Calculated properties

Compound; Case; Functional; Remark; ΔE for O transfer (film → electrode) [eV]
CoAl/ZrO2/CoAl capacitor (polar Pca2_1 (001) film, (110) electrodes, short-circuited); 8 cation planes thick, CsCl-type CoAl strained to fit the film, abrupt single-domain model, polarization counted from cubic fluorite, polarized from bottom to top, with one O moved from the film's outermost layer into the electrode at the bottom interface, one per 80 Å², neutral cell; PBEsol with a finer k-mesh on r²SCAN+rVV10 geometries; "the same calculation in r2SCAN+rVV10 missed its lab check; the electrode is strained by up to 6.5%; an energy is sensitive to spin"; 3.12
a shorted capacitor of polar (Pca21) HfO2 (001) between NiSi2(110) electrodes; 8 cation planes thick, fluorite-type NiSi2 strained to fit the film, abrupt single-domain model, polarization counted from cubic fluorite, polarized from bottom to top, with one O moved from the film's outermost layer into the electrode at the bottom interface, one per 79 Å², neutral cell; r²SCAN+rVV10; this method missed its lab check; 2.71